Formula; Symmetry; Case; Theory; Remark; Result
Cr3Si-type Nb3Si; -; DFT-r2SCAN optimised crystal structure; HSE06 + Boltzmann transport with a constant mean free path; "not checked against measurements; the lattice has imaginary phonons at 295 K in one or more functionals"; "transverse Lorentz-force magnetoresistance Δρ/ρ (mean over three axes, B × MFP = 100 T nm) 2.7 %; transverse Lorentz-force magnetoresistance Δρ/ρ (mean over three axes, B × MFP = 1000 T nm) 50 %; three-axis-averaged longitudinal orbital magnetoresistance at Bλ = 100 T·nm 1.3 %; three-axis-averaged longitudinal orbital magnetoresistance at Bλ = 1000 T·nm 18 %"
splitting of chemisorbed CH3Br into adsorbed CH3 and a bromine adatom on Si-terminated MoSi2(112) with the tetragonal structure; -; -; harmonic transition-state theory on optB88-vdW//rev-vdW-DF2; the same calculation in rev-vdW-DF2 missed its lab check on barriers; "lg(k_fwd/s⁻¹) at 200 °C 6.9; lg(k_fwd/s⁻¹) at 300 °C 7.8; lg(k_fwd/s⁻¹) at 400 °C 8.4; log₁₀(k_−1/s⁻¹), reverse step, per site with θ = 1 for each reacting adsorbate, T = 300 °C -11.6; log10 of the reactive sticking probability at 300 °C -3.1"
amorphous InGaZnO4 (a-InGaZnO4); -; "In atom (neighbours O at 2.07, 2.09, 2.18, 2.23 and 2.59 Å; H at 1.83 Å; nearest metal Ga at 3.11 Å; 1.83 Å from the defect) at interstitial H (charge -1; as H on metal; nearest metals In at 1.8 Å, Zn at 2.0 Å, In at 2.2 Å, In at 2.7 Å and Zn at 2.8 Å)"; HSE06 ΔSCF on r²SCAN geometries; "not checked against measurements; a learned potential made the glass; usually not the lowest form at this charge; without the cell's charged background, about 0.2 eV higher per unit of positive charge"; core-electron binding energy shift ΔCEBE of In 3d from the In mean in the defect-free film -0.53 eV
nitrogen incorporated in place of oxygen in an amorphous oxide of In, Ga and Zn in the atomic ratio 4:1:1; -; O site initially coordinated by four In (2.14, 2.18, 2.24, 2.40 Å), Fermi level at the CBM, chemical potentials from ½N2 and ½O2; DD-PBE0; "a learned potential made the glass; not checked against measurements, and a related check on crystals missed; a single hole may be bound too weakly; one site in one model"; ΔE_f (charge 0) 4.82 eV
tricarbonyl(2,3-dimethylbutadiene)ruthenium adsorbed on bare monoclinic WO3(001); -; adsorbed as the whole molecule, 0.92 per square nanometre; RPBE-D3//r²SCAN+rVV10; not checked against measurements; E_ads (negative for stable adsorption) -0.75 eV
Co(CO)3* dissociation into Co(CO)2* and CO* on the Co/Si-terminated CoSi2(110) surface; -; -; rev-vdW-DF2; -; "TS Co···C distance (bond cleavage) 2.16 Å; ν‡ (magnitude of the imaginary frequency, fixed slab) 95 cm-1; q_ads(TS), net Bader charge -0.33 e; ZPE correction to E_a,fwd -0.02 eV"
SiPh(OMe)3 adsorbed on hydroxylated α-Al2O3(0001), with 15.3 bridging OH per nm²; -; adsorbed as the whole molecule, 0.73 per square nanometre; RPBE-D3//r²SCAN+rVV10; not checked against measurements; E_ads (negative for stable adsorption) -1.16 eV
surface reaction CHNC(CH3)NC(ads) + O(ads) → CNC(CH3)NC(ads) + OH(ads) on Ni(111); -; -; RPBE//rev-vdW-DF2; not checked against measurements; reaction energy for separately adsorbed reactants and products -0.67 eV
gas-phase dissociative ionization e⁻ + TaO(OMe) → TaO + OCH3⁺ (rearranged) + 2 e⁻; -; -; B2GP-PLYP-D3(BJ)//ωB97X-D3(BJ); not checked against measurements; E_th (thermochemical, 0 K) 11.79 eV
amorphous SiO2 with 1.4 free OH per nm²; -; etch step (*O)3Si(OH) + H2O(g) → (*O)2Si(OH)2 + *OH (H2O breaking the Si-O back bond), at the Si that starts bonded to O at 1.62, O at 1.64, O at 1.64 and O at 1.66 Å, whose 1.66 Å bond breaks, 1.45 nm² cell; HSE06-D3(BJ)//r²SCAN+rVV10; "not checked against measurements; one patch of a glass that a learned potential made; one site of one small amorphous model; the surface is metastable, as it has a lower form"; binding energy of the reactant to the surface (negative if bound) -1.06 eV
trimolybdenum silicide; Pm-3n; disorder due to antisite defects, long-range order parameter S = 0.75, with 1 fully ordered and 0 fully disordered; LDA on PBEsol geometries; -; "N(E_F) 0.59 states/(eV atom); excess energy per atom over the defect-free crystal 0.151 eV atom⁻¹"
carbon; Fd-3m; stretched along [100] with all other stress components relaxed to a constant 4 GPa hydrostatic pressure, stress and strain in excess of their hydrostatic values; r2SCAN; past the first instability in r2SCAN; "enthalpy change ΔH at a tensile strain of 32.5% 1538.8 meV per atom; enthalpy change ΔH at a tensile strain of 35% 1737.1 meV per atom; enthalpy change ΔH at a tensile strain of 37.5% 1939.5 meV per atom; enthalpy change ΔH at a tensile strain of 40% 2143.9 meV per atom; enthalpy change ΔH at a tensile strain of 42.5% 2347.8 meV per atom"
cubic gallium phosphide; -; O_i center, charge q = 0, n_def = 1×10²⁰ cm⁻³; HSE06 (partly with r²SCAN force constants) + T-matrix and Boltzmann transport; "the same calculation in r2SCAN missed its lab check; rough, as an atom is too loosely held to be harmonic"; "k_L (T = 200 K) 71.8 W/mK; k_L (T = 400 K) 40.7 W/mK; k_L (T = 600 K) 29.0 W/mK"
wurtzite aluminum nitride; P63mc; O_N-C_N associate, lowest formation energy configuration for each q; HSE06; not checked against measurements; "variation in defect formation energy with Fermi level at the top of the valence band, charge state +1, isotropic volume change of -1.5% 59 meV; variation in defect formation energy with Fermi level at the top of the valence band, charge state +1, isotropic volume change of +1.5% -59 meV; formation enthalpy change of the defect in charge state +1 with +2% equibiaxial strain in the (001) plane, Fermi energy at the valence-band edge -61 meV; ΔE_form (-1% strain, uniaxial stress ∥ [100], q = +1, E_F at VBM, most stable orientation) -2 meV; ΔE_form (+1% strain, uniaxial stress ∥ [100], q = +1, E_F at VBM, most stable orientation) -14 meV"
gas-phase reaction TaH5 + HF → TaH4F + H2; -; -; ωB97M(2)//PBE0-D3(BJ); -; reaction enthalpy change, ΔH_rxn (298 K) -226.9 kJ/mol
substrate-free SnO2 film (tetragonal rutile, P42/mnm) with (101) orientation and 5 layers of cations; -; unpassivated; r²SCAN+rVV10; "not checked against measurements; rough"; E(triplet) − E(singlet) 2.6 eV
7 atomic planes of B1 TaN(111), N-terminated, between CsCl-type NiAl(110) electrodes; -; stack listed bottom to top, 8:11:8 surface unit cells, maximum strain 2.4%, twist between close-packed rows of successive crystals 8° then 8°; r²SCAN + Landauer transport; "this method missed its lab check on sharp joins of pure metals; an idealized interface; a lower structure may exist"; "area-specific resistance 6.97 fΩ m²; average electron reflection coefficient 87.8 %; conductance per area from the Landauer formula 0.1259 ×10¹⁵ S/m²"
amorphous 1:1:4 indium-gallium-zinc oxide; -; "Zn atom (bonded to 5 O; 3.72 Å from the defect) at an O vacancy holding two H (charge 0; as two H on metals; the missing O was bonded to 2 Ga and 1 Zn; nearest metals Zn at 1.9 Å, Ga at 1.9 Å, Ga at 2.1 Å, Ga at 3.0 Å and Ga at 3.1 Å)"; r2SCAN; "not checked against measurements; a learned potential made the glass; includes a lasting rearrangement of the glass; with the core hole its sign may differ"; "initial-state Zn 1s binding energy relative to the average for zinc in the defect-free film -0.15 eV; initial-state Zn 1s core-level shift (CLS) from the same atom's binding energy in the pristine structure -0.02 eV"
GaEt3 adsorbed on TiN(111), with a full layer of O in the places of the next N, and H on one O in three; -; adsorbed as the whole molecule, 1.08 per square nanometre; rev-vdW-DF2; "not checked against measurements; an idealized termination"; E_ads (negative for stable adsorption) -0.98 eV
[Zn(OH)(H2O)5]⁺(aq); -; octahedral coordination, spin singlet; B3LYP-D4/C-PCM with 12 explicit outer waters; -; "⟨r(Zn–O_OH)⟩ 2.016 Å; average zinc–water bond length 2.184 Å; avg. no. of H-bonds donated to outer H₂O 11; mean number of HOH···solute hydrogen bonds from the outer waters 5"
solution-phase equilibrium C5H7O2⁻ + [Pd(H2O)4]²⁺ ⇌ [Pd(C5H7O2)(H2O)2]⁺ + 2 H2O (solvent: water); -; ligand, in any protonation state: acetylacetonate; ωB97M-V/C-PCM//B3LYP-D4 with no outer waters; "the same calculation in ωB97M-V/SMD missed its lab check; a structure keeps a stray imaginary mode"; lg K for complex formation at 25 °C 35.6
freestanding (111)-oriented Hf0.5Zr0.5O2 thin film 5 cation layers thick, cut from the ferroelectric orthorhombic Pca2_1 phase; -; polarization along c, alternating Hf and Zr planes, 1 O per 45 Å² cell on each surface replaced by 2 F each; r²SCAN on r²SCAN+rVV10 geometries; "not checked against measurements; includes the effect of the field from its faces' net charge"; "slab excess energy over the bulk crystal and isolated HF and H2O at 0 K, divided by the combined area of both faces 0.557 J/m2; total energy referenced to the monoclinic (P21/c) bulk crystal and isolated HF and H2O at T = 0 K 212.3 meV per cation; reaction energy relative to the bare film per O replaced by 2 F, consuming HF and releasing H2O (negative if favorable) -2.427 eV"
interstitial H near the interface of Si3N4 on the polar faces of GaN; -; 0.9 Å into the amorphous Si3N4 from interface 2, the N face, (000-1), of GaN against Si3N4, bonded to 1 N at charge +1, bonded to 1 Si at charge -1; HSE06; "one site in one model; this method missed its lab check"; "+1/-1 trap level above the GaN valence band edge 3.11 eV; depth of the (+1/-1) level below the GaN conduction band minimum 0.11 eV; +1/-1 trap level above the valence band edge of amorphous Si3N4 2.79 eV; E_C − E_t (+1/-1, a-Si3N4) 1.65 eV"
NiSi; Pnma; free-standing 0.64 nm diameter [100] nanowire, 14 atoms per repeat, as Ni7Si7; RPBE on rescaled r²SCAN geometries; "this method missed its lab check on elements' work functions; partly reconstructed from the ideal cut"; work function 4.57 eV
Al2Ti; Cmmm; Al_i center, a < b setting; PBEsol + transition-state theory with r²SCAN vibrations; the same calculation in r2SCAN missed its lab check on diffusion in compounds; log10 D_d ∥ b (defect diffusivity in cm²/s, T = 300 °C) -16.0
gaseous MoO2(NMe2)2⁺; -; doublet, cation of: bis(dimethylamido)dioxomolybdenum; ωB97X-D3(BJ); -; "Hirshfeld charge on Mo 0.95 e; Hirshfeld partial charge on each oxygen atom -0.32 e; minimum Hirshfeld charge of any NMe2 ligand 0.23 e; highest net Hirshfeld charge of any dimethylamide ligand 0.45 e; Hirshfeld spin population ρ_spin(Mo) -0.13; spin population (Hirshfeld) of each oxygen atom 0.00"
the gas-phase dissociative electron attachment e⁻ + SnH3(iPr) → SnH2(iPr) + H⁻; -; -; PBE0-D3(BJ)//ωB97X-D3(BJ); not checked against measurements; E_th (thermochemical, 0 K) 2.50 eV
first transition state in the aqueous oxidation of the Ge-S bond of GeH2(OH)-SGeH3 (a cluster model of GeS2) by H2O2; -; "3 further explicit waters, etchant at 1 mol/L, multistep oxidation; at this point: S-O forms, O-O breaks and 2 H transfers"; B3LYP-D4/C-PCM; -; "distance between the central Ge and the leaving S 2.291 Å; magnitude of the imaginary frequency ν‡ 452 cm-1"
silicon; Fd-3m; interstitial K atom at a coherent twin interface on the (111) plane, charge state +1; r²SCAN (VASP); -; "potassium Bader net charge at the most energetically favourable site within the fault 0.6 e; d_min(K–Si) at the minimum-energy site in the fault 2.695 Å; Bader charge on K in the bulk-like region far from the fault 0.5 e; shortest K–Si bond length far from the fault 2.587 Å"
adlayer of hfac on Cu(111); -; 1.41 nm² cell, hfac: hexafluoroacetylacetonate; rev-vdW-DF2; "not checked against measurements; a forced packing, past saturation"; ΔE_f per adsorbate at θ = 4.3 nm⁻² (ref. H2O(g), CH4(g), HF(g), H2(g)) 10.21 eV
2H-MoS2 (space group P63/mmc) doped with 2.3×10²¹ cm⁻³ phosphorus occupying 6.25% of the sulfur sites; -; bulk layered structure, periodically repeated neutral impurities, r2SCAN+rVV10 lattice of the pure host, spin-orbit coupling not included; r²SCAN on r²SCAN+rVV10 geometries; the same calculation in HSE06 missed its lab check; "calculated shift in band-gap energy when the undoped host is given as many holes, balanced by a uniform negative background charge 0.022 eV; optical effective mass of the undoped host with the same number of holes in a jellium background 0.977 m_0; unscreened free-carrier plasma energy of the dopant-free host under p-type jellium doping to the same carrier concentration 1.80 eV"
interstitial hydrogen near the interface of a pseudomorphic Si0.75Ge0.25 layer on Si(001); -; 1.3 Å inside the Si0.75Ge0.25 from interface no. 1, bonded to 2 Si for the +1 charge state, to 1 Si for the -1 charge state; r2SCAN; "one site in one model; a metastable level in HSE06; its depth differs with its charge; the same calculation in HSE06 missed its lab check"; +1/0 trap level above the Si0.75Ge0.25 valence band edge 0.39 eV